{"compound": "amorphous In-Ga-Zn-O (In:Ga:Zn = 4:2:3)", "system": "Ga atom (bonded to 4 O; to 5 O without the defect; 3.14 Å from the defect) at interstitial H (charge -1; as H on metal; nearest metals Zn at 1.6 Å, In at 2.0 Å, Zn at 2.7 Å, Zn at 2.8 Å and Zn at 3.1 Å)", "method": "r2SCAN", "remark": "such values missed their lab check; a learned potential made the glass; usually not the lowest form at this charge; includes a lasting rearrangement of the glass", "quadrupole interaction constant C_Q of the ⁷¹Ga nucleus [MHz]": 20.9, "η (EFG)": 0.12}
{"compound": "hexagonal indium(III) nitride", "system": "tantalum on the indium site, charge state +2, free-carrier scattering neglected, defect concentration 1 × 10²⁰ cm⁻³, directionally averaged", "method": "r²SCAN + T-matrix and Boltzmann transport", "remark": "this method missed its lab check on dopants that give free carriers; the defect's scattering is probably a little low", "LTC at room temperature with a 20 nm boundary MFP [W/mK]": 10.4, "LTC at room temperature with a 100 nm boundary MFP [W/mK]": 24.3, "LTC at room temperature with a 1000 nm boundary MFP [W/mK]": 46.3}
{"compound": "adsorbed Mo monomer on I-modified Cu(111) (¼ ML I)", "method": "RPBE", "remark": "not checked against measurements; the adatom is metastable, as it's lower once it enters or rearranges the surface; it may sink or react before it hops; the added element's arrangement is assumed", "minimum activation energy for surface diffusion by hopping [eV]": 0.332}
{"compound": "layered hexagonal (held flat) AlN with Ga on 8.33% of the cation sites and Gd on 8.33% of the cation sites", "system": "stress-free, one quasi-random Al40Ga4Gd4N48 cell", "method": "LDA", "remark": "the same calculation in HSE06 missed its lab check; 4f levels left out", "calculated Eg (counting any defect levels) [eV]": 2.69}